When Re_6 on Si(111):CH₃, one CH₃ per outermost Si atom (lowest form found, unreacted with the surface) is calculated with rev-vdW-DF2 (remark: the same calculation in r2SCAN+rVV10 missed its lab check), the per-atom energy with the bulk metal as zero is 3.50 eV and the per-atom atomization energy of the supported cluster, to free atoms and the bare surface is 4.58 eV.

We ran LC-ωPBE-D3(BJ)/SMD//B3LYP-D4 on the aqueous cleavage of the Sc-N bond of ScF2(H2O)-NHSc(OH)2(H2O) (a cluster model of ScN) by acid hydrolysis with H3O⁺ (3 further explicit waters, etchant at 1 mol/L, hydrolysis) (remark: this method missed its lab check; includes the metal's uptake of water; the metal may hold too few waters; forms with a further bridge, which can be much lower, were left out) and found that its G(reactant complex) − G(separated reactants) at 25 °C is -122.0 kJ/mol, its relative free energy of the transition state with respect to the separated reactants, Sc-N scission and H transfer at 25 °C is -65.2 kJ/mol and its G_rel of the product complex (25 °C, reference: infinitely separated reactants) is -168.9 kJ/mol.

When the reaction O-H* + SnMe4 → O-SnMe3* + CH4 (first ligand exchange) on α-cristobalite SiO2(101) with 4.9 single silanols per nm² (1.63 nm² cell) is calculated with r2SCAN+rVV10, the final length of the Sn-O bond formed in the reaction is 2.03 angstrom.

We ran DD-PBE0 on HSE06 geometries on a lithium-on-gallium substitution in zinc-blende gallium phosphide (charge -1, spin 1/2, about C3v symmetry, nucleus: Ga with 4 P at 2.36 to 2.37 Å, 4.39 Å from the atom with the most spin, mean of 3 alike) and found that its Voronoi spin population of the atom is -0.001 electrons.

When the band of the symmetric Hf-O stretch of OH bonded to two Hf (mixed with the bend of OH bonded to two Hf; Hf-O stretch of OH bonded to two Hf; 2 modes per cell) at the reacting site after the step O-H* + HfBr4 → O-HfBr3* + HBr on hydroxyl-terminated monoclinic HfO₂(1̄11) with 2.3 terminal and 2.3 bridged OH per nm² (1.3 nm² cell) is calculated with rev-vdW-DF2 (remark: not checked against measurements; the product may have lower forms; less sure, as it couples to atoms that were held), the surface-normal component of the infrared intensity per cell is 11 km/mol.

When an isolated Na adatom on monolayer-H-covered diamond(111), one H bonded to each top C atom is calculated with transition-state theory on r2SCAN+rVV10 (remark: this method missed its lab check on barriers; a barrier under about 0.01 eV isn't resolved; the prefactor is assumed, and may be tenfold off; only a scale, as the barrier is under 3 kT), the adatom hop rate per path along the easy diffusion direction at 25 °C is 6e+12 s⁻¹, the adatom hop rate per path along the easy diffusion direction at 100 °C is 7.5e+12 s⁻¹, the adatom hop rate per path along the easy diffusion direction at 250 °C is 1.1e+13 s⁻¹ and the adatom hop rate per path along the easy diffusion direction at 400 °C is 1.4e+13 s⁻¹.

We ran r²SCAN on decohesion between adjacent (111) planes in magnesium oxide (Fm3̄m) (cut between atomic planes 1.21 Å apart, with O outermost on one side and Mg on the other) and found that its unrelaxed E_sep (opening δ = 1.4 Å) is 9.307 J m⁻², its unrelaxed E_sep (opening δ = 1.9 Å) is 10.929 J m⁻², its unrelaxed E_sep (opening δ = 2.6 Å) is 11.708 J m⁻² and its unrelaxed E_sep (opening δ = 3.6 Å) is 12.075 J m⁻².

When a sulfur-on-nitrogen substitution neighboring an aluminum vacancy in wurtzite aluminum nitride (charge 0, spin 1, about Cs symmetry, nucleus: Al with 3 N at 1.86 to 1.87 Å and 1 S at 2.25 Å, 3.83 Å from the atom with the most spin, mean of 2 alike) is calculated with DD-PBE0 on HSE06 geometries (remark: the isotropic part lacks core polarization), the isotropic component of the aluminum-27 hyperfine interaction is 2.04 MHz and the ²⁷Al dipolar hyperfine coupling b (A_∥ = a_iso + 2b) is 0.80 MHz.

We ran HSE06 on C_O with an additional F near the a-SiO₂/a-InGaZnO₄ interface, model 2 (1.9 Å into the amorphous InGaZnO4 from interface 1) (remark: one site in one model; includes a wider rearrangement of the stack; an unsure charge correction; its depth differs with its charge; not checked against measurements) and found that its binding energy of F relative to interstitial F at 7.0 Å into the amorphous InGaZnO₄, positive for bound, E_F at the a-InGaZnO₄ VBM is 1.10 eV, its binding energy versus interstitial F 7.0 Å into amorphous InGaZnO₄, positive if bound, E_F at the center of the a-InGaZnO₄ band gap is 1.10 eV and its binding energy (positive if bound) relative to interstitial F 7.0 Å into the amorphous InGaZnO₄, Fermi level at the CBM of amorphous InGaZnO₄ is 1.10 eV.

When interstitial Co in amorphous Y₂O₃ (mean over cells' lowest sites) is calculated with r2SCAN+rVV10 on r2SCAN geometries (remark: not checked against measurements; a learned potential made the glass; charge or spin leaves the guest in some cells), the acceptor level (0/-) above E_v is 3.64 eV.

When an O atom (bonded to 1 Al at 1.74 Å and 2 In at 2.08 to 2.20 Å; 3.1 Å from the defect's centre; 0.1 Å into the bixbyite In2O3 from the interface) at an O vacancy with added F (charge +1; 1.4 Å into the amorphous Al2O3 from the interface) in a stack of bixbyite-In₂O₃(001)/a-Al₂O₃ heterostructure is calculated with HSE06 ΔSCF (remark: atoms' shifts narrowly missed their lab check; one small model of the interface), the core-level O 1s binding-energy shift (relative to the mean line inside the bixbyite In2O3 without the defect) is 0.81 eV.

We ran r2SCAN+rVV10//rev-vdW-DF2 on Al(iPr-amd)Cl₂/Ni₂Al₃(101̄1) (Al-terminated) (iPr-amd: N,N'-diisopropylacetamidinate) (remark: the same calculation in rev-vdW-DF2 missed its lab check; some starts fell apart, so it may be short-lived) and found that its adsorption energy E_ads (negative = bound) is -1.82 eV and its formation energy E_f with respect to solid aluminum and gaseous CH₄, NH₃, HCl and H₂ is 1.95 eV.

When an O atom (neighbours Ga at 1.81 Å (which has 4 O), Ga at 1.83 Å (4 O), Zn at 2.08 Å (5 O); 2.68 Å from the defect) at an O vacancy (charge 0; the missing O was bonded to 3 Ga; nearest metals Ga at 1.6 Å, Ga at 1.7 Å, Ga at 2.3 Å, Ga at 3.2 Å and Ga at 3.3 Å) in amorphous Ga-Zn mixed oxide with a molar Ga-to-Zn ratio of 5:1 is calculated with r2SCAN with half a core hole (remark: such values missed their lab check; a learned potential made the glass; includes a lasting rearrangement of the glass), the O K-edge absorption onset shift relative to the same atom without the defect is -0.69 eV and the O K-edge absorption centroid shift relative to the same atom without the defect is 0.18 eV.

When a vanadium-on-silicon substitution neighboring the hydrogen interstitial in 4H-silicon carbide (4H polytype, charge 0, spin 1, on the quasi-cubic site of Si, about Cs symmetry, nucleus: V with 1 H at 1.74 Å and 5 C at 1.97 to 2.54 Å, part of the defect and with the most spin) is calculated with HSE06 (remark: not checked against measurements), the vanadium-51 quadrupolar coupling C_Q is -4.87 MHz and the η_Q is 0.44.

When the 13 non-hydroxyl O atoms (those within 4 Å of the defect) at interstitial H (charge -1; as a hydroxyl; nearest metals Zn at 2.4 Å, Ga at 2.5 Å, Ga at 2.6 Å, Zn at 2.7 Å and Ga at 3.0 Å) in amorphous Ga-Zn mixed oxide with a molar Ga-to-Zn ratio of 1:1 is calculated with r²SCAN (remark: not checked against measurements; a learned potential made the glass; metals trap two of the electrons; includes a lasting rearrangement of the glass; without the cell's charged background, about 0.2 eV higher per unit of positive charge), the average initial-state O 1s core-level binding energy shift relative to the same atoms in the defect-free structure is -0.10 eV.

When a threefold-coordinated Si atom with one dangling bond and three C neighbours, near the interface between SiO₂ and 4H-SiC(11̄00) (0.2 Å into the 4H-SiC from interface 1, total charge 0, reaction: Si• + H2O → Si-OH + H) is calculated with HISS (remark: one path at one site in one model; the products have a lower arrangement; not checked against measurements), the energy change from the isolated neutral dangling bond and gaseous H₂O to the final state is 0.29 eV.

When F at a subsurface interstitial site of the Co/Si-terminated CoSi₂(110) surface (the most weakly bound atom of an adsorbed layer of 9.9 F atoms/nm² (8 per cell), with the others left on the surface, most stable site up to 2.15 Å deep) is calculated with rev-vdW-DF2 (remark: this method missed its lab check on pure metals; the layer reconstructs the surface, and other reconstructions may be lower; reference state: metastable, as a structure with a displaced host atom lies lower), the relative energy vs. surface F is 3.04 eV.

We ran r²SCAN on an O atom (bonded to 3 In and 1 Zn; 3.61 Å from the defect) at an O vacancy (charge +2; the missing O was bonded to 2 In, 1 Ga and 1 Zn; nearest metals Zn at 2.3 Å, In at 2.5 Å, In at 2.7 Å, Ga at 2.9 Å and In at 3.1 Å) in a-In–Ga–Zn–O with cation ratio In:Ga:Zn = 3:1:1 (remark: not checked against measurements; a learned potential made the glass; without the cell's charged background, about 0.2 eV higher per unit of positive charge; with the core hole its sign may differ) and found that its ΔE_B(O 1s, initial state) with respect to the pristine-film O average is -0.07 eV and its initial-state ΔBE(O 1s) vs. the same atom without the defect is -0.03 eV.

When Rh(CH₂CHCH₂)(CO)(ads) → Rh(CH₂CHCH₂)(ads) + CO(ads) on Rh(100) is calculated with harmonic transition-state theory on RPBE//rev-vdW-DF2, the lg(k_fwd/s⁻¹) at 200 °C is 9.7, the lg(k_fwd/s⁻¹) at 300 °C is 10.2, the lg(k_fwd/s⁻¹) at 400 °C is 10.5 and the lg(k_rev/s⁻¹) at 300 °C, site-normalised, unit coverages is 9.0.

We ran rev-vdW-DF2 on a GaS multilayer of 4 layers stacked AbbA-CaaC-AccA-CbbC (sites lettered from the bottom, anions in capitals) (remark: not checked against measurements) and found that its in-plane lattice constant held at the single-layer value is 3.600 angstrom, its potential step (top vacuum minus bottom vacuum) is 0.0 mV and its out-of-plane 2D polarization (positive upward) is 0.000 pC/m.

When an O atom (bonded to 2 In and 2 Ga; 3.03 Å from the defect) at an O vacancy holding two H (charge +2; as one H on metal and a hydroxyl; the missing O was bonded to 1 In, 1 Ga and 1 Zn; nearest metals Zn at 1.9 Å, Ga at 1.9 Å, In at 2.3 Å, Ga at 3.3 Å and In at 3.7 Å) in a-In–Ga–Zn–O with cation ratio In:Ga:Zn = 3:2:1 is calculated with LAK on r2SCAN geometries (remark: such values missed their lab check; a learned potential made the glass), the ¹⁷O NMR quadrupolar coupling parameter C_Q is 2.84 MHz.

We ran r²SCAN on an oxygen-on-phosphorus substitution neighboring a silicon-on-indium substitution in zinc-blende indium phosphide (charge +2, Cs symmetry, local vibrational mode: the 5th highest of 7 found about its light atoms, in a phonon gap) (remark: its lab check passed, but had no case like this; the defect has a further local mode, which wasn't calculated) and found that its ν_harm(¹⁸O) − ν_harm(¹⁶O) for isotopic substitution of the defect O is -2.0 cm⁻¹ and its harmonic vibrational frequency shift on substituting ³⁰Si for the defect's ²⁸Si is -0.4 cm⁻¹.

When interstitial Ta in θ-Al2O3 (C2/m) (in the lowest form on its migration path) is calculated with PBEsol (remark: a rival form or path lies close; not checked against measurements), the defect relaxation volume in charge state +2 at E_F = E_VBM is 22.8 Å^3 and the relaxation volume in charge state +2 with the Fermi level at the conduction band minimum is 37.1 Å^3.

We ran rev-vdW-DF2 on the reaction Ru(dmbd)(CO)3* → Ru(CH3C(CH)C(CH2)CH3)(CO)3* + H* on Ru(10-15) precovered with 1.2 dmbd per nm² (1.69 nm² cell, dmbd: 2,3-dimethylbutadiene) (remark: this method missed its lab check on clean surfaces' barriers; an adsorbed state may be short-lived) and found that its forward activation barrier from the adsorbed reactant is 0.58 eV.

When the reaction HBr(g) → HBr(surface, split or whole) on GaAs(110) (initially clean) + 2.2 HBr(ads) per nm² (1.35 nm² cell) is calculated with r2SCAN+rVV10 (remark: this method missed its lab check on metals), the mean ΔE_rxn from zero up to this coverage is -1.58 eV and the mean ΔE_rxn from 0.7 nm⁻² up to this coverage is -1.63 eV.

We ran r2SCAN on r2SCAN+rVV10 geometries on Cd-doped γ-InSe (space group R3m), 2% Cd on the In sublattice, 3.4×10²⁰ cm⁻³ (bulk layered crystal, periodic array of neutral dopants, site beside 3 Se and 1 In (in its layer's upper half, along z), at the undoped r2SCAN+rVV10 lattice, site symmetry 3m, no spin-orbit coupling) (remark: not checked against measurements; another form is close in energy, and other methods may prefer it) and found that its ε_v − ε_F is 0.226 eV and its energy difference between the conduction band edge and the Fermi level (E_c − E_F) is 1.028 eV.

When the platinum interstitial in cubic yttrium oxide (Ia3̄) (in the lowest form on its migration path) is calculated with HSE06 (remark: not checked against measurements), the lowest principal elastic dipole moment at charge 0 (positive sign: defect expands the lattice) is 15.5 eV, the middle principal value of the elastic dipole tensor P_ij at q = 0 (positive = expands the crystal) is 21.0 eV and the largest principal value of the elastic dipole tensor in charge state 0 (positive for lattice expansion) is 24.0 eV.

We ran r²SCAN on a Ga atom (neighbours O at 1.84, 1.88, 1.92 and 1.99 Å; nearest metal Ga at 2.72 Å; 1.82 Å from the defect) at an O vacancy with one H 2.5 Å away (charge 0; as H on metal; the missing O was bonded to 3 Ga; the metals nearest to the vacant site are Ga at 1.8 Å, Ga at 1.8 Å, Ga at 2.5 Å, Ga at 3.1 Å and Ga at 3.4 Å) in amorphous Ga2O3 (remark: a learned potential made the glass; this form is never the stable one in HSE06) and found that its integrated s spin density within the atom's PAW sphere is 0.019 electrons, its p-orbital spin population in the atom's PAW sphere is 0.026 electrons and its l = 2 spin population in the atom's PAW augmentation sphere is 0.011 electrons.

We ran ωB97M-V/SMD//B3LYP-D4 with 12 explicit outer waters on aqueous-phase [Fe(NH₂OH)₂(H₂O)₄]2+ (octahedral, quintet, ligand bound by 1 O on N and 1 amine N, protonated at O on N and amine N; ligand, in any protonation state: hydroxylamine) and found that its net intrinsic atomic orbital charge of the outer-sphere water molecules is 0.28 e.

We ran harmonic transition-state theory on rev-vdW-DF2 on the reaction Mo(NH3)P(PF3)* → MoP(PF3)* + NH3* on Mo/N-terminated β-Mo2N(001) (remark: this method missed its lab check on barriers) and found that its lg(k_fwd/s⁻¹) at 200 °C is 6.4, its lg(k_fwd/s⁻¹) at 300 °C is 7.7 and its lg(k_fwd/s⁻¹) at 400 °C is 8.6.

We ran r2SCAN molecular dynamics on one impact of a neutral 35 eV Ar atom on bare amorphous InGaZnO4 (incident along the normal, on a line that passes 0.86 Å from O 2.0 Å below the top and 1.02 Å from Zn 2.0 Å below the top, slab at 0 K, at the moment of the greatest force on the projectile) (remark: one trajectory, not a mean; a learned potential made the glass) and found that its force F exerted on the projectile is 52.4 eV/Å, its distance r from the incident particle to the nearest Zn atom is 1.48 angstrom, its vertical distance of the projectile below the host's top atom (negative above it) is 1.09 angstrom and its kinetic energy of the projectile is 8.06 eV.

We ran HSE06 on r2SCAN geometries on a Zn atom (bonded to 4 O; 3.37 Å from the defect) at an O vacancy holding one H (charge -1; as H on metal; the missing O was bonded to 2 In and 2 Zn; nearest metals Zn at 1.9 Å, In at 2.1 Å, In at 2.3 Å, Zn at 2.7 Å and Zn at 3.2 Å) in amorphous In-Zn oxide (In:Zn = 1:2) (remark: such values missed their lab check; a learned potential made the glass; it may ionize in a larger cell; metals trap two of the electrons, and in HSE06 such forms are almost never as stable as charge +1) and found that its ⁶⁷Zn C_Q is 19.1 MHz.